Computed values

1. 6-cation-layer rutile (P42/mnm) GeO<sub>2</sub>(101) slab in vacuum, (2×1) cell, 6 H<sub>2</sub>O(ads)/46 Å² on each side: r2SCAN+rVV10 (remark: not checked against measurements) surface stress component parallel to the 8.81 Å lattice vector (positive = tensile) -1.95 N/m, transverse surface stress (90° to the 8.81 Å cell axis, tensile > 0) -2.02 N/m, magnitude of the surface stress f<sub>xy</sub> (x along the 8.81 Å cell edge) 0.05 N/m